Calculated properties

crystal & symmetry & system & functional & remark & result \\
\hline
bixbyite indium oxide & Ia$\bar{3}$ & substitutional Ru on the In site (Ru$_\text{In}$), charge +2, spin 3/2, on the In site with 6 O at a mean 2.18 Å, about S6 symmetry, nucleus: In with 6 O at 2.17 to 2.23 Å, 5.08 Å from the atom with the most spin, mean of 6 alike & HSE06 & the isotropic part lacks core polarization & smallest-magnitude principal component of the indium-115 hyperfine interaction -1.44 MHz; intermediate-magnitude principal value of the ¹¹⁵In hyperfine tensor -1.69 MHz; A(¹¹⁵In) principal value (largest in magnitude) -1.81 MHz \\
zinc blende Al0.75Sc0.25N with Y on 2.08% of the cation sites & - & stress-free, one quasi-random Al35Sc12YN48 cell & r2SCAN+rVV10 & - & volume/cation 22.91 Å³ \\
amorphous indium gallium zinc oxide with an atomic ratio of In:Ga:Zn = 4:1:1 & - & O atom (bonded to 3 In and 1 Zn; 2.61 Å from the defect) at an O vacancy holding one H (charge -1; as H on metal; the missing O was bonded to 2 In, 1 Ga and 1 Zn; nearest metals Zn at 1.8 Å, In at 1.8 Å, Zn at 2.5 Å, In at 2.7 Å and In at 3.5 Å) & r²SCAN & such values missed their lab check; a learned potential made the glass; it may ionize in a larger cell; metals trap two of the electrons, and in HSE06 such forms are almost never as stable as charge +1 & ¹⁷O quadrupolar coupling constant C_Q 2.38 MHz; electric field gradient asymmetry parameter 0.34 \\
*CH2C(O)CHCCHC → *CHC(O)CHCCHC + *H over Ru(0001) & - & - & harmonic transition-state theory on optB88-vdW//rev-vdW-DF2 & the same calculation in rev-vdW-DF2 missed its lab check on barriers & log10(k$_{f}$/s⁻¹) at 200 °C 4.7; log10(k$_{f}$/s⁻¹) at 300 °C 6.2; log10(k$_{f}$/s⁻¹) at 400 °C 7.2; common logarithm of the rate constant of the back reaction in s⁻¹ per site, at 300 °C and unit coverages 8.2 \\
amorphous In-Zn oxide (In:Zn = 1:1) & - & O atom (bonded to 1 In and 2 Zn at 1.90 to 2.16 Å), defect-free, quenched sample 4 & r2SCAN with semicore states & such values missed their lab check; a learned potential made the glass & ¹⁷O quadrupolar coupling constant C_Q -2.74 MHz \\
zinc-blende SiGe & F$\bar{4}$3m & B–vacancy complex (B$_\text{Si}$–V$_\text{Ge}$), alloy with ordered site occupancy, spin-only moment 1 μ_B at charge state 0, 0 μ_B at charge state -1 & HISS + one-dimensional multiphonon theory with HSE06 coupling & the same atoms are lower as another defect; the spin is unsure; such values missed their lab check badly, and real capture can be far faster & direct multiphonon electron capture cross-section at 300 K, charge state 0 7e-23 cm² \\
w-aluminum nitride & - & substitutional As on the N site (As$_\text{N}$), charge +3, spin 1/2, about C1 symmetry, nucleus: Al with 4 N at 1.86 to 1.91 Å, 4.97 Å from the atom with the most spin & DD-PBE0 on HSE06 geometries & the isotropic part lacks core polarization & a$_{iso}$(²⁷Al) 9.49 MHz; axial hyperfine coupling constant b of ²⁷Al with A∥ = a + 2b 2.07 MHz \\
the gas-phase dissociation C4F10 → n-C3F7 + CF3 & - & parent molecule: decafluorobutane & r2SCAN-D4//ωB97X-D3(BJ) & not checked against measurements & bond cleavage energy at 0 K 3.52 eV \\
gas-phase dissociative ionization e⁻ + SnMeI3 → SnI3⁺ + CH3 + 2 e⁻ & - & - & PBE0-D3(BJ)//ωB97X-D3(BJ) & not checked against measurements & thermochemical threshold at 0 K 10.23 eV \\
gaseous GaCp & - & name: (cyclopentadienyl)gallium & ωB97X-D3(BJ) & - & Hirshfeld charge q(Ga) 0.20 e; Hirshfeld charge on the Cp ligand -0.20 e \\
dissociative attachment of a free electron to an isolated RuS molecule producing Ru and S⁻ & - & - & B2GP-PLYP-D3(BJ)//ωB97X-D3(BJ) & not checked against measurements; an atom's spin-orbit lowering may be too small & thermochemical threshold at 0 K 2.08 eV \\
amorphous indium gallium zinc oxide with an atomic ratio of In:Ga:Zn = 2:2:1 & - & O atom (neighbours Zn at 1.89 Å (which has 4 O), In at 2.05 Å (5 O), In at 2.07 Å (6 O)), quenched, defect-free, sample ID 2, 1 eV broadening applied, energy calibrant: measured ZnO peak & r2SCAN with a full core hole & such values missed their lab check; a learned potential made the glass & O K-edge XAS peak position (5th of 5 peaks) 542.4 eV \\
wet-etch reaction in which H$_{3}$PO$_{4}$ in water breaks the Si-Si bond of silicon modeled as a SiH$_{2}$(SiH$_{3}$)-SiH$_{3}$ cluster & - & 3 more waters included explicitly, 1 mol dm⁻³ etchant, proceeds directly with no adduct & LC-ωPBE-D3(BJ)/SMD//B3LYP-D4 & this method missed its lab check & Gibbs energy change ΔG for forming the prereaction complex from the separated reactants at 25 °C 29.1 kJ/mol; Gibbs free energy of the transition state (Si–O formation, Si–Si cleavage and 2 H transfers) relative to the separated reactants at 25 °C 142.8 kJ/mol; Gibbs free energy of the product complex relative to the separated reactants at 25 °C -32.5 kJ/mol \\
P42/nmc HfO$_{2}$ containing 3.12% uncompensated V_O per O site & - & lattice-matched to the (001) plane of the polar phase at 0% biaxial strain, in its own lowest-energy orientation, Hf$_{32}$O$_{62}$ supercell & r2SCAN+rVV10 & not checked against measurements & average high-frequency dielectric constant ε$_{∞}$ 5.07 \\
B-tantalum pentoxide & - & Ti interstitial defect (Ti$_\text{i}$) & DD-RSH-CAM & this charge state isn't settled & nearest-neighbour Ti–O distance, charge state -2 2.01 Å \\
bare (100) face of TiN & - & reaction [C6H13S]* + Ru(EtCp)2 → EtCp* + [C6H13S]Ru(EtCp) (Ru(EtCp)2 = bis(ethylcyclopentadienyl)ruthenium) at a full inhibitor layer of hexanethiol (bound by HexSH → C6H13S* + ½ H2; 5.6 per nm²), less one molecule per cell,, 1.78 nm² supercell, gas pressure 10 Pa & transition-state theory on r2SCAN+rVV10 & not checked against measurements; from a constrained structure, not a true saddle; the final products' energy is unknown; with estimated vibrations & log10 of the net rate per site in s⁻¹ at 150 °C, ignoring competing reactions -64.2; log10 of the net rate per site in s⁻¹ at 250 °C, ignoring competing reactions -52.1; log10 of the net rate per site in s⁻¹ at 350 °C, ignoring competing reactions -43.9 \\
CHCHC(CHC)CHCH adsorbed on Ni(111) & - & - & rev-vdW-DF2 & this method missed its lab check & ΔE$_{form}$ (ref. CH$_{4}$(g) and H$_{2}$(g)) 7.54 eV \\
hexagonal SiC (silicon carbide) & P6$_{3}$mc & 4H structure, (11$\bar{2}$0)[0001] shear strain applied, other strain components free to relax & r²SCAN & - & separation of the silicon–carbon neighbours most extended by the load when sheared to 17.5% strain 1.967 Å; separation of the silicon–carbon neighbours most extended by the load when sheared to 21% strain 1.991 Å; separation of the silicon–carbon neighbours most extended by the load when sheared to 24.5% strain 2.017 Å; separation of the silicon–carbon neighbours most extended by the load when sheared to 28% strain 2.047 Å; separation of the silicon–carbon neighbours most extended by the load when sheared to 31.5% strain 2.079 Å \\
reaction NH$_{2}$I(g) + e⁻ → NH$_{2}$⁺(g) + I(g) + 2e⁻ & - & - & r2SCAN-D4//ωB97X-D3(BJ) & not checked against measurements & thermochemical threshold at 0 K 12.79 eV \\
clean Mo(110) & - & N atom (in C6H18N3Ti; bonded to 2 C and Ti, and to Mo of the surface; one of 2 alike) of the adsorbed product of the step Ti(NMe2)4 → Ti(NMe2)3* + NMe2*, areal coverage of 0.89 per square nanometer & r2SCAN+rVV10 & the product may have lower forms & nitrogen–carbon bond length 1.47 Å; nitrogen–titanium bond length 2.08 Å; N(adsorbate)-Mo(surface) bond distance 2.23 Å; height above the topmost non-hydrogen atom of the adsorbate-free surface 2.4 Å \\
process MnBr(CO)4(g) + e⁻ → Mn(CO)4(g) + Br⁺(g) + 2e⁻ & - & - & ωB97M-V//ωB97X-D3(BJ) & not checked against measurements; a ground state's spin is unsure & thermochemical threshold at 0 K 15.16 eV \\
low-k OSG Si-O hydrolysis (aqueous, ethylenediamine-assisted, cluster model Si(CH$_{3}$)(OH)$_{2}$-OSiH$_{3}$) & - & with 3 extra explicit water molecules and 1 M etchant, via an associative route & ωB97M-V/SMD//B3LYP-D4 & this method missed its lab check & electronic energy ΔE of the prereaction complex referenced to the free reactants -59.1 kJ/mol; electronic energy of the first saddle point (Si–O bond making with 2 H transfers) relative to the separated-reactant asymptote -4.6 kJ/mol; electronic energy change on forming the intermediate adduct from the isolated reactants -28.7 kJ/mol; electronic energy ΔE of the second TS (rupture of the Si–O bond) measured from the separated reactants -10.9 kJ/mol; relative electronic energy of the product complex (separated reactants set to zero) -52.6 kJ/mol \\
O vacancy near the interface, SiO$_{2}$ on Si$_{3}$N$_{4}$ & - & z = 1.5 Å into a-SiO$_{2}$ (z = 0 at interface 1), bonding neighbors: 2 Si & HSE06 & one site in one model & total spin magnetic moment (q = +2) 0.00 Bohr magnetons; minimum silicon–silicon separation across the vacancy in the +2 charge state 4.04 Å \\
α-quartz GeO2 & P3121 & In on Ge's site & r²SCAN & - & nearest-neighbour In–O distance, charge state +3 1.97 Å; off-centre displacement of the In atom at charge +3 2.05 Å; nearest-neighbour In–O distance, charge state 0 1.98 Å; off-centre displacement of the In atom at charge 0 0.47 Å; nearest-neighbour In–O distance, charge state -1 2.02 Å; off-centre displacement of the In atom at charge -1 0.17 Å \\
gaseous SnH3(NMe2) & - & name: (dimethylamido)trihydridotin & binary-encounter-Bethe (BEB) theory on Hartree-Fock orbitals with an ωB97M-V threshold & not checked against measurements & total cross section for ionization by electron impact at 10 eV 0.369 Å²; total cross section for ionization by electron impact at 12 eV 0.741 Å²; total cross section for ionization by electron impact at 15 eV 2.15 Å²; total cross section for ionization by electron impact at 20 eV 5.08 Å²; total cross section for ionization by electron impact at 30 eV 9.29 Å²; total cross section for ionization by electron impact at 50 eV 12.4 Å² \\
gas-phase oxidative addition Ir(C2H4)Cp + Si2H6 → Ir(C2H4)(SiH3)2Cp & - & - & ωB97X-D3(BJ) & - & Hirshfeld charge of Ir in the first reactant 0.16 e; d(Si–Si) of the reacting bond in the second reactant 2.33 Å; Si–Si Mayer BO (reacting bond of reactant 2) 0.95; q(Si) (Hirshfeld, reacting atom of reactant 2) 0.2 e \\
MgO & Fm-3m & interstitial Ga, in the lowest form on its migration path & GGA-PBEsol & a rival form or path lies close; not checked against measurements & one third of the trace of the isotropic elastic dipole tensor, Tr(P)/3, in the +3 charge state with the Fermi energy at the valence-band edge (positive if the defect expands the lattice) 30.9 eV \\
an extra Cu atom in amorphous Ti42C17N41 & - & relaxed from the largest voids, mean over sites & r²SCAN & a learned potential made the glass & Bader charge of Cu at the saddle point of the lowest-barrier hop 0.28 e; Bader volume of Cu at the saddle point of the lowest-barrier hop 13.9 Å³; atomic magnetic moment of Cu at the saddle of the minimum-barrier hop 0.0 Bohr magnetons; Cu nearest-neighbor distance in the transition state of the easiest hop 1.94 Å \\
LaF3(0001) & - & reaction La* + 3 F* + 3 HI(g) → La vacancy + LaI3(g) + 3 HF(g) at a top La atom (originally bonded to 9 F), 1.33 nm² cell & r2SCAN+rVV10 & this method missed its lab check on which materials etch & overall reaction energy, normalised to the number of atoms removed 6.52 eV \\
C & Fd-3m & La on C's site, charge +1, no free-carrier scattering & r2SCAN + T-matrix and Boltzmann transport & this method missed its lab check on dopants that give free carriers; rough, as it's largely extrapolated to long waves & phononic thermal conductivity at 300 K with 1 × 10²¹ defects per cubic centimetre 88.5 W/m-K \\
gas-phase dissociative electron attachment e⁻ + Fe(CO)4(SMe2) → Fe(CO)3(SMe2)⁻ + CO & - & - & r2SCAN-D4//ωB97X-D3(BJ) & not checked against measurements; the double hybrid and the other functionals disagree & thermochemical threshold at 0 K 0.05 eV \\
α-quartz silica & P3$_{2}$21 & B–Ga complex (B$_\text{Si}$–Ga$_\text{Si}$), charge -1, spin 1/2, about C1 symmetry, nucleus: O with 1 B at 1.44 Å and 1 Si at 1.60 Å, 2.31 Å from the atom with the most spin & PBEsol on HSE06 geometries & - & a$_{iso}$(¹⁷O) -1.30 MHz; A$_{dip}$(¹⁷O) (A∥ = A$_{iso}$ + 2A_dip) -18.0 MHz; ¹⁷O nuclear quadrupole coupling e²Qq/h -5.32 MHz; spin-up minus spin-down electron count in the atom's Voronoi cell 0.109 electrons \\